First-principles data

bare rutile SnO2(110), ordered monolayer of the amine C4H11N (R-NH2 → RNH2*, R = butyl), 3.11 molecules per nm², 2 per cell
functional: rev-vdW-DF2
remark: this kind of calculation missed its lab check; sensitive to the slab's thickness; such tilts were far too large
mean tilt of the tails from the surface normal: 63.5 degrees